Ti₂Zn₃O₇ (space group Cmc2₁) / an optimally tuned hybrid with spin-orbit coupling / theoretical VBM–CBM gap: 4.4 eV
ZnAg₂GeTe₄ (space group I4̄) / HSE06 / theoretical VBM–CBM gap: 0.9 eV